Simulation summary

rhombohedral perovskite LaCuO₃; PBEsol+DMFT; maximum dynamically screened moment of a d shell in the paramagnetic state: 0.107 Bohr magnetons; highest instantaneous on-site magnetic moment of the d electrons: 0.941 Bohr magnetons
W5Cr3N8 (space group P3m1), C substituting for N (site 1 of 8), 4.17% C; PBEsol+DMFT; maximum dynamically screened moment of a d shell in the paramagnetic state: 1.970 Bohr magnetons; highest instantaneous on-site magnetic moment of the d electrons: 2.517 Bohr magnetons
L10 NbIr(101) surface, film thickness 4.6 Å; PBEsol+DMFT; maximum dynamically screened moment of a d shell in the paramagnetic state: 0.111 Bohr magnetons; highest instantaneous on-site magnetic moment of the d electrons: 1.742 Bohr magnetons; quasiparticle mass enhancement factor m*/m_b: 1.098
NiSn2 (space group Fm-3m), neutral Sn vacancy, 24-atom cell; PBEsol+DMFT; maximum dynamically screened moment of a d shell in the paramagnetic state: 0.038 Bohr magnetons; highest instantaneous on-site magnetic moment of the d electrons: 0.962 Bohr magnetons
CrAs₂ (space group Pnn2); PBEsol+DMFT; maximum dynamically screened moment of a d shell in the paramagnetic state: 2.386 Bohr magnetons; highest instantaneous on-site magnetic moment of the d electrons: 2.817 Bohr magnetons
CoNi(001) surface (space group C2/m), film thickness 15.1 Å; PBEsol+DMFT; maximum dynamically screened moment of a d shell in the paramagnetic state: 1.375 Bohr magnetons; highest instantaneous on-site magnetic moment of the d electrons: 1.790 Bohr magnetons; quasiparticle mass enhancement factor m*/m_b: 2.724
AgCrTe₂ (space group R3̄m); PBEsol+DMFT; maximum dynamically screened moment of a d shell in the paramagnetic state: 3.399 Bohr magnetons; highest instantaneous on-site magnetic moment of the d electrons: 3.603 Bohr magnetons
Ti₂V₂GaS₈(110) surface (space group Imm2), film thickness 4.8 Å; PBEsol+DMFT; maximum dynamically screened moment of a d shell in the paramagnetic state: 2.345 Bohr magnetons; highest instantaneous on-site magnetic moment of the d electrons: 2.687 Bohr magnetons